Calculated properties

When Mo₂S₂SeTe (P3m1) is calculated with LDA (remark: doubtful), the average electron effective mass is 0.69 m_0. We ran HISS on Sc8Mn3SnN2 (Amm2) (on the lattice of Sc8SnGe3N2) and found that its largest on-site spin moment is 4.401 Bohr magnetons.